{"formula": "ThPdSn", "sg": "F-43m, No. 216", "xc": "TPSS", "computed smallest direct gap [eV]": 0.384}
{"formula": "alpha-quartz SiO₂", "case": "(0001) facet, 5.4 Å film", "measured": "SiO2 (amorphous): electron affinity 0.9 eV (298 K)", "xc": "PBE", "electron affinity [eV]": 4.65}
{"formula": "ordered Sn₀.₁Si₀.₉", "sg": "Cm, No. 8", "case": "neutral point defect v_Si (site 8 of 9), 30-atom cell", "xc": "PBE", "remark": "doubtful: the moment doesn't fit the electron count, so bands are partly filled on this k-mesh", "net spin moment of the cell [μB]": 0.666, "largest spin moment on one atom [μB]": 0.092}
{"formula": "InGaZnO₄", "sg": "R3m, No. 160", "case": "(11-20) facet, 8.4 Å film", "xc": "PBE", "surface energy [J/m2]": 0.96}
{"formula": "B1 InN", "case": "(110) facet, 6.6 Å film", "xc": "PBEsol", "density of states within about 0.2 eV of the Fermi level [states/eV per atom]": 0.192}
{"formula": "Li₃Al₂GaO₆", "sg": "C2/m, No. 12", "xc": "PBEsol", "hole mass (harmonic mean over directions) [m_e]": 1.323, "shear modulus (Hill average) [GPa]": 97.62, "Young's modulus (Hill average) [GPa]": 238.7, "highest zone-centre vibration of the computed cell [cm⁻¹]": 659.7, "energy of mixing from LiGaO2 and LiAlO2 in the R-3m structure [meV/atom]": 7.548, "Poisson's ratio (Hill average)": 0.223}
{"formula": "ordered W₀.₅Mo₀.₅S₁.₇₅Se₀.₂₅", "sg": "P3m1, No. 156", "case": "point defect Br_Se, 1 in 4", "xc": "MACE-MPA-0+D3(BJ) (machine-learned potential)", "substitution energy [eV]": 0.56}
{"formula": "HfGeO₄", "sg": "Cmmm, No. 65", "case": "(100) facet, 13.1 Å film", "xc": "PBEsol", "ionization energy [eV]": 7.91}
{"formula": "2H-WS₂", "sg": "P6₃/mmc, No. 194", "case": "ultrathin sheet, 4 layers", "xc": "LDA", "cleavage energy [J/m2]": 0.30}
{"formula": "HfSn₃S₈", "sg": "P-3m1, No. 164", "xc": "rVV10", "volume [Å³/atom]": 23.5}
{"formula": "Co₃Ag", "sg": "Pmmn, No. 59", "case": "(100) facet, 4.1 Å film", "xc": "PBEsol", "net moment [μB/atom]": 1.37}
{"formula": "CaHfO2F2", "sg": "R3m", "case": "(11-20) surface, 5.5 Å film", "xc": "LDA", "computed smallest direct gap [eV]": 4.444}
{"formula": "In₃P₂As", "sg": "Imm2, No. 44", "case": "(100) facet, 8.4 Å film", "xc": "PBE", "remark": "doubtful: it includes the strain energy of another functional's geometry", "surface energy [J/m2]": 0.56}
{"formula": "ordered In₀.₅Al₀.₅N", "sg": "R3m, No. 160", "case": "(11-20) facet, 6.6 Å film", "xc": "r2SCAN", "ionization energy [eV]": 5.39}
{"formula": "Na3LiI4", "sg": "P-43m", "case": "Mg substituting for Li, 1 in 4", "xc": "PBE+D4", "remark": "doubtful: the moment doesn't fit the electron count, so bands are partly filled on this k-mesh", "net spin moment of the cell [μB]": 0.746, "largest spin moment on one atom [μB]": 0.116}
{"formula": "MnNiTe₂", "sg": "P-3m1, No. 164", "case": "(10-10) facet, 6.9 Å film", "xc": "MS2", "remark": "doubtful", "net moment [μB/atom]": 0.82}